Calculated properties

Formula	Space group	Functional	Remark	Energy of mixing ΔE_mix (reference states: TaCoGe and TaIrGe, both in space group P-43m) [meV/atom]
Ir₃CoTa₄Ge₄	R3m	HSE06 hybrid DFT	doubtful: it includes the strain energy of another functional's geometry	13.13